Relaxed structures from a DFT study of the reaction N2H4* + F* → NH2NH* + HF* on Ir(211) precovered with 12.8 F per nm²

They can include metastable forms and reference structures, such as a clean host or a free molecule. Learned potentials proposed many of the starting structures, and made any amorphous part.

A slab (F14Ir72), relaxed in rev-vdW-DF2 with the first 36 atoms held:
86
Lattice="10.5678 0 0 -2.1136 10.3543 0 0 0 25" pbc="T T F"
Ir 9.511 0.863 6
Ir 7.397 2.589 6
Ir 5.284 4.314 6
Ir 3.17 6.04 6
Ir 1.057 7.766 6
Ir -1.057 9.492 6
Ir 3.523 0 6.788
Ir 1.409 1.726 6.788
Ir -0.705 3.451 6.788
Ir 7.75 5.177 6.788
Ir 5.636 6.903 6.788
Ir 3.523 8.629 6.788
Ir 5.988 0.863 7.575
Ir 3.875 2.589 7.575
Ir 1.761 4.314 7.575
Ir -0.352 6.04 7.575
Ir 8.102 7.766 7.575
Ir 5.988 9.492 7.575
Ir 0 0 8.363
Ir 8.454 1.726 8.363
Ir 6.341 3.451 8.363
Ir 4.227 5.177 8.363
Ir 2.114 6.903 8.363
Ir 0 8.629 8.363
Ir 2.466 0.863 9.151
Ir 0.352 2.589 9.151
Ir 8.806 4.314 9.151
Ir 6.693 6.04 9.151
Ir 4.579 7.766 9.151
Ir 2.466 9.492 9.151
Ir 7.045 0 9.938
Ir 4.932 1.726 9.938
Ir 2.818 3.451 9.938
Ir 0.705 5.177 9.938
Ir -1.409 6.903 9.938
Ir 7.045 8.629 9.938
Ir 9.512 0.838 10.716
Ir 7.386 2.581 10.683
Ir 5.26 4.312 10.721
Ir 3.15 6.017 10.744
Ir 1.036 7.744 10.741
Ir -1.069 9.472 10.747
Ir 9.847 3.43 11.445
Ir 1.411 1.7 11.488
Ir 7.716 5.165 11.488
Ir 5.622 6.886 11.519
Ir 3.517 8.614 11.511
Ir 1.399 10.336 11.514
Ir 5.987 0.865 12.291
Ir 3.867 2.579 12.302
Ir 1.753 4.331 12.312
Ir -0.348 6.03 12.312
Ir 8.094 7.733 12.314
Ir 5.979 9.487 12.299
Ir 6.339 3.427 13.045
Ir 0.026 0.027 13.112
Ir 8.446 1.724 13.059
Ir 4.254 5.205 13.102
Ir 2.148 6.962 13.081
Ir 0.032 8.657 13.097
Ir 2.481 0.901 13.806
Ir 0.309 2.606 13.75
Ir 8.805 4.273 13.759
Ir 6.724 6.014 13.823
Ir 4.624 7.807 13.812
Ir 2.518 9.554 13.8
Ir 7.103 0.098 14.569
Ir 5 1.808 14.57
Ir 2.72 3.359 14.577
Ir 0.547 4.99 14.625
Ir 9.081 6.758 14.587
Ir 7.021 8.589 14.575
F 1.836 6.588 15.1
F -0.218 8.317 15.15
F 3.949 4.925 15.164
F 8.205 10.196 15.215
F 6.385 5.466 15.634
F 2.213 0.473 15.654
F 4.262 7.452 15.652
F 2.268 9.237 15.673
F 7.369 0.342 16.409
F 5.168 2.098 16.413
F 2.513 3.048 16.433
F 6.751 8.273 16.414
F 0.422 4.828 16.508
F 8.854 6.524 16.451
